In experiments on unstrained AlN (adamantine, P63mc), the band gap is 6.2 eV (300 K). With HLE17, we obtain for w-aluminum nitride (under +1.12% shear between [11-20] and [1-100]) a theoretical bandgap energy of 4.87 eV.
With GGA-PBEsol, we obtain for Co1 Fe8 Pd3 (space group P2/m, #10) a mean atomic volume of 12.2 Å³ per atom.
With vdW-DF-cx, we obtain for Li7 Pt1 (space group Fm-3m, #225) a theoretical bandgap energy of 0.00 eV.
Calculations on K1 La1 O6 Sn2 (space group P4/mmm, #123) with revTPSS yield a theoretical bandgap energy of 1.45 eV.